First-principles data

## low-density amorphous structure of InGaZnO4 at 4.75 grams per cubic centimetre, O atom (bonded to 1 In, 1 Ga and 2 Zn; 3.23 Å from the defect) at an O vacancy (charge +2; the missing O was bonded to 1 In, 1 Ga and 2 Zn; nearest metals Zn at 2.0 Å, Ga at 2.1 Å, Zn at 2.1 Å, In at 2.9 Å and Zn at 3.1 Å)
DFT-r2SCAN results
remark: not checked against measurements; a learned potential made the glass; without the cell's charged background, about 0.2 eV higher per unit of positive charge; with the core hole its sign may differ
O 1s binding energy shift in the initial-state approximation, relative to the O mean in the pristine film: 0.46 eV
ΔE_B(O 1s, initial state) with respect to the same site in the defect-free cell: 0.13 eV